{"compound": "MnAs₂O₆", "space_group": "P3̄1m", "system": "-2.4% uniaxial deformation along [112̄0], cell otherwise fixed", "method": "DFT-PBE", "net moment [μB per atom]": 0.56}
{"compound": "TaCaTe₃", "space_group": "P6₃/mmc", "method": "PET-OMat-S (machine-learned potential)", "lowest optical phonon at the zone centre (negative if imaginary) [cm⁻¹]": -117.0}
{"compound": "Al₄Ni₈Ca₃", "space_group": "P6₃mc", "method": "DFT-PBE", "lattice constant a [Å]": 8.583, "lattice constant c [Å]": 7.286}
{"compound": "Na2SnBr3I3", "space_group": "Fmm2", "method": "DFT-PBE", "remark": "doubtful", "hole mass (harmonic mean over directions) [m_e]": 1.165}